compound & case & method & remark & result \\
\hline
HCl adsorbed on β-Si3N4(0001) carrying 6.0 F atoms and 6.0 NH groups per square nanometre & non-dissociative adsorption, θ = 0.67 nm⁻² & r²SCAN+rVV10 & - & deformation energy of the substrate 0.02 eV; adsorbate deformation energy 0.00 eV; interaction energy (E_int) of the distorted fragments, adsorbate and surface -0.28 eV; E_ads,nl (nonlocal dispersion part of the adsorption energy) -0.12 eV; ZPE change on adsorption 0.04 eV; highest-frequency harmonic mode of the adsorbate 2882 cm⁻¹ \\
atomic Cl adsorbed on bare hexagonal La2O3(0001) & adsorbate loading of 0.83 per nm² & r²SCAN+rVV10 & - & deformation energy of the substrate 2.27 eV; interaction energy (E_int) of the distorted fragments, adsorbate and surface -4.17 eV; E_ads,nl (nonlocal dispersion part of the adsorption energy) -0.11 eV; ZPE change on adsorption 0.02 eV; highest-frequency harmonic mode of the adsorbate 193 cm⁻¹ \\
ZrCl4 on bare tetragonal rutile TiO2(110) & non-dissociative adsorption, θ = 0.87 nm⁻² & r²SCAN+rVV10 & at best metastable, as a reacted form is lower in r2SCAN+rVV10 & deformation energy of the substrate 2.46 eV; adsorbate deformation energy 3.21 eV; interaction energy (E_int) of the distorted fragments, adsorbate and surface -7.94 eV; E_ads,nl (nonlocal dispersion part of the adsorption energy) -0.65 eV; ZPE change on adsorption 0.04 eV; highest-frequency harmonic mode of the adsorbate 388 cm⁻¹ \\
HNMe2 adsorbed on bare wurtzite ZnO(10-10) & coverage 0.75 per nm², intact & r²SCAN+rVV10 & - & deformation energy of the substrate 0.28 eV; adsorbate deformation energy 0.04 eV; interaction energy (E_int) of the distorted fragments, adsorbate and surface -2.07 eV; E_ads,nl (nonlocal dispersion part of the adsorption energy) -0.27 eV \\
SiCl4 adsorbed on bare amorphous HfO2 & coverage 0.84 per nm², intact & r²SCAN+rVV10 & one small patch, and a learned potential made the glass; at best metastable, as a reacted form is lower in r2SCAN+rVV10 & deformation energy of the substrate 0.60 eV; adsorbate deformation energy 1.99 eV; interaction energy (E_int) of the distorted fragments, adsorbate and surface -4.17 eV; E_ads,nl (nonlocal dispersion part of the adsorption energy) -0.41 eV; ZPE change on adsorption 0.02 eV; highest-frequency harmonic mode of the adsorbate 800 cm⁻¹ \\
Zr(NEtMe)4 adsorbed on α-cristobalite SiO2(101) with 4.9 Si-CH3 per nm² & non-dissociative adsorption, θ = 0.61 nm⁻² & r²SCAN+rVV10 & - & deformation energy of the substrate 0.04 eV; adsorbate deformation energy 0.05 eV; interaction energy (E_int) of the distorted fragments, adsorbate and surface -0.72 eV; E_ads,nl (nonlocal dispersion part of the adsorption energy) -0.55 eV \\
W(CO)6 adsorbed on bare Ru(0001) & coverage 0.99 per nm², intact & r²SCAN+rVV10 & at best metastable, as a reacted form is lower in r2SCAN+rVV10 & deformation energy of the substrate 0.41 eV; adsorbate deformation energy 3.85 eV; interaction energy (E_int) of the distorted fragments, adsorbate and surface -8.18 eV; E_ads,nl (nonlocal dispersion part of the adsorption energy) -1.08 eV \\
SiF4 on mono-H-terminated Si(100)-(2×1), both dimer atoms carrying one H each & non-dissociative adsorption, θ = 0.85 nm⁻² & r²SCAN+rVV10 & - & deformation energy of the substrate 0.00 eV; adsorbate deformation energy 0.00 eV; interaction energy (E_int) of the distorted fragments, adsorbate and surface -0.25 eV; E_ads,nl (nonlocal dispersion part of the adsorption energy) -0.17 eV; ZPE change on adsorption 0.01 eV; highest-frequency harmonic mode of the adsorbate 1021 cm⁻¹ \\